crystal & space group & system & functional & remark & result \\
\hline
dissociative electron capture by gaseous SbFCl2 to give SbFCl⁻ and atomic chlorine & - & - & B2GP-PLYP-D3(BJ)//ωB97X-D3(BJ) & not checked against measurements; a ground state's spin is unsure & thermochemical threshold E_th(0 K) 1.85 eV \\
Os & P63/mmc & slip by 1/3[1-100] on (0001) & RPBE on r2SCAN geometries & not checked against measurements & γ_usf with in-plane atomic positions held fixed and relaxation along the plane normal 1226 mJ/m²; generalized stacking fault energy (GSFE) at the end of the slip path, relaxed only normal to the fault plane 730 mJ/m² \\
a-Si3N4 surface bearing 4.3 NH2 groups and 4.3 NH groups per nm² & - & reaction C2H2N3* + H* → triazole at a full inhibitor layer of 1,2,4-triazole (bound by triazole + NH2* → C2H2N3* + NH3; 3.4 per nm²), lateral cell area: 1.16 nm² & transition-state theory on optB88-vdW//r2SCAN+rVV10 & r2SCAN+rVV10 missed its lab check on layers' densities and losses; a higher saddle may lie on the way; its edge-sharing tetrahedra may be unusually reactive; one patch of a glass that a learned potential made; the slab has a lower form & Arrhenius activation energy E_a,f of the forward step, T = 250 °C 1.67 eV; lg(k_forward/s⁻¹) at 250 °C -3.5 \\
a-InGaZnO4 cooled at a rate of 3 × 10¹² K/s & - & O atom (bonded to 2 In and 1 Ga; to 2 In, 1 Ga and 1 Zn without the defect; 2.92 Å from the defect) at an O vacancy (charge 0; the missing O was bonded to 3 In; nearest metals In at 1.7 Å, In at 2.1 Å, In at 2.4 Å, Ga at 2.9 Å and Ga at 3.5 Å) & DFT (r2SCAN) & not checked against measurements; a learned potential made the glass; with the core hole its sign may differ & initial-state O 1s core-level binding energy shift relative to the O average in the defect-free film -0.10 eV; initial-state contribution to the O 1s binding energy shift, referenced to the same atom with no defect present 0.00 eV \\
non-crystalline In-Zn oxide of metal composition In:Zn = 1:3 & - & O atom (bonded to 1 In and 3 Zn; 3.28 Å from the defect) (the lower in coupling of 2 such) at an O vacancy holding one H (charge -1; as H on metal; the missing O was bonded to 4 Zn; nearest metals Zn at 1.3 Å, Zn at 1.7 Å, Zn at 1.7 Å, Zn at 2.8 Å and In at 3.3 Å) & LAK on r2SCAN geometries & such values missed their lab check; a learned potential made the glass; it may ionize in a larger cell; metals trap two of the electrons, and in HSE06 such forms are almost never as stable as charge +1; includes a lasting rearrangement of the glass & oxygen-17 quadrupolar coupling C_Q -2.69 MHz \\
O vacancy in the vicinity of the a-InGaZn4O7/a-HfO2 interface & - & 2.7 Å from interface 1 in a-InGaZn4O7, coordinated by 1 Ga and 3 Zn & HISS & one site in one model; a metastable level in HSE06; the glass itself may hold the carrier; the same calculation in HSE06 missed its lab check & thermodynamic charge-state transition energy (+1/0) measured from the valence band top of amorphous InGaZn4O7 2.77 eV \\
SiF3N(CH3)2 adsorbate on the Si termination of HfSi(210) (axis convention b < c < a) & - & - & r2SCAN+rVV10//rev-vdW-DF2 & the same calculation in rev-vdW-DF2 missed its lab check & binding energy to the surface (negative if bound) -1.06 eV; formation energy, gas references CH4, NH3, SiH4, HF and H2 -3.71 eV \\
SrBi3 & Pm-3m & - & r2SCAN + Boltzmann transport with electron-phonon scattering & this method missed its lab check on Hall coefficients for a constant mean free path; without dispersion, so weakly bound layers or chains may lie too far apart & ordinary low-field Hall coefficient R_H at 295 K (negative for electrons) 2.24 ×10⁻¹⁰ m³/C; phonon-limited Hall mobility μ_H at 295 K 5.6 cm2/V·s \\
hydroxylated m-ZrO2(-111), bridging OH coverage 4.5 nm⁻² & - & reaction O-H* + Ru(EtCp)2 → O-Ru(EtCp)* + EtCpH (Ru(EtCp)2 = bis(ethylcyclopentadienyl)ruthenium), lateral cell area: 1.33 nm² & ωB97M-V//r2SCAN+rVV10 & r2SCAN+rVV10 missed its lab check on barriers & reaction barrier from the adsorbed state 2.20 eV; energy of the transition state with respect to the separated reactants 1.01 eV \\
GaN (gallium nitride) & F-43m & As on N's site at the intrinsic stacking fault on (111), net charge 0 e & HSE06 on r2SCAN geometries & not checked against measurements & segregation energy at the site closest to the fault plane (negative = bound) 0.115 eV; segregation energy at the lowest-energy site near the fault (negative = bound) -0.013 eV \\
bare W(110) surface & - & methoxo(methyl)bis(methylcyclopentadienyl)hafnium adsorbed on a full inhibitor layer of aniline (bound by aniline → C6H6N* + ½ H2; 2.0 per nm²), lateral cell area: 1.48 nm² & transition-state theory on rev-vdW-DF2//r2SCAN+rVV10 & not checked against measurements; with estimated vibrations & activation energy of non-dissociative desorption at 250 °C (Arrhenius) 0.82 eV; log10 of the first-order rate constant for molecular desorption in s⁻¹ at 150 °C 9.0; log10 of the first-order rate constant for molecular desorption in s⁻¹ at 250 °C 10.9; log10 of the first-order rate constant for molecular desorption in s⁻¹ at 350 °C 12.1 \\
Si-Si oxidation in the Si(OH)3-SiH3 silicon cluster model by Cl2(aq) & - & 3 additional explicit water molecules, 1 M etchant, single-step oxidation & ωB97M-V/SMD//B3LYP-D4 & this method missed its lab check & Gibbs free energy of association of the separated reactants into the reactant complex at 25 °C 19.4 kJ/mol; Gibbs energy of the transition state relative to the separated reactants (2 Si-Cl bonds form, Si-Si breaks and Cl-Cl breaks, 25 °C) 84.5 kJ/mol; free energy of the product complex with respect to the isolated reactants at 25 °C -406.0 kJ/mol \\